DFT results

Calculations on the point defect P_Te in CuSbTe (#198) (on 1 of 8 sublattice sites) with PBEsol yield a DOS within ~0.4 eV of EF of 0.433 states/eV per atom.
With r²SCAN+SOC, we obtain for Ba4CuPt7 (C2221) (middle pair) a DOS within ~0.4 eV of EF of 0.441 states/eV per atom.
With MS1, we obtain for the point defect Hf_Zr[0] in HfZr₂V₂N₅ (#166) (supercell size: 40 atoms) a DOS within ~0.4 eV of EF of 0.434 states/eV per atom, a spin polarization near EF of 38.66 %, a net spin magnetisation per cell of 14 Bohr magnetons and a maximum atom-resolved spin moment of 1.920 Bohr magnetons.
With v2-sregTM, we obtain for the point defect Cu_Pt[0] in WPt₄Cu₃ (#12) (supercell size: 32 atoms) a DOS within ~0.4 eV of EF of 0.567 states/eV per atom.
Calculations on the point defect P_As (next to 6 Os and 3 Zr) in ZrOsAs (#157) (on 1 of 9 sublattice sites) with LDA (remark: doubtful: the cell's symmetry or starting geometry may have kept it from a lower structure) yield a DOS within ~0.4 eV of EF of 0.498 states/eV per atom.
Calculations on the point defect Pt_Ir in TaIrNiZn (#119) (on 1 of 8 sublattice sites) with HSE06 yield a DOS within ~0.4 eV of EF of 0.435 states/eV per atom.
With r2SCAN, we obtain for a neutral Si interstitial in SnSi3C2Ge2 (Fmm2) (32-atom cell) (remark: doubtful: the cells may differ in a second way, such as a distortion that only some of them made, so their differences needn't come from the stated change) a DOS within ~0.4 eV of EF of 0.179 states/eV per atom.
Calculations on a neutral Pt vacancy (next to 5 Se and 1 Te) in Pt3SSe3Te2 (Cm) (27-atom cell) with TASK (remark: doubtful: the average over energy may be far from the value at the Fermi level itself, and can even change the other way) yield a DOS within ~0.4 eV of EF of 0.189 states/eV per atom.
With PBEsol, we obtain for the point defect Zr_Ti in TiRhPdCu (#47) (on 1 of 8 sublattice sites) a DOS within ~0.4 eV of EF of 0.393 states/eV per atom.
Calculations on the point defect Cu_Mg in Mg₂ScPd₂ (#164) (on 1 of 12 sublattice sites) with LDA yield a DOS within ~0.4 eV of EF of 0.533 states/eV per atom.
Calculations on the point defect Ni_Pd in 1T-palladium diselenide (#164) (on 1 of 9 sublattice sites) with r²SCAN+rVV10 yield a DOS within ~0.4 eV of EF of 0.384 states/eV per atom.
With r²SCAN-L, we obtain for a neutral Cu interstitial in TlIrCrO6 (P312) (27-atom cell) (remark: doubtful) a DOS within ~0.4 eV of EF of 0.474 states/eV per atom, a spin polarization near EF of 62.11 %, a net spin magnetisation per cell of 1.001 Bohr magnetons and a maximum atom-resolved spin moment of 2.132 Bohr magnetons.
Calculations on the point defect S_N in copper palladium nitride (#221) (on 1 of 8 sublattice sites) with HSE06 yield a DOS within ~0.4 eV of EF of 0.090 states/eV per atom.
Calculations on Mo₅Ir₄Rh (#123) with PBEsol yield a DOS within ~0.4 eV of EF of 0.628 states/eV per atom.
Calculations on Zr5Fe2Pd (I4/mcm) with HSE06 yield a DOS within ~0.4 eV of EF of 0.606 states/eV per atom.
Calculations on the point defect Hᵢ[0] in Fr₃As (#194) (supercell size: 24 atoms) with optB86b-vdW (remark: doubtful) yield a DOS within ~0.4 eV of EF of 0.948 states/eV per atom.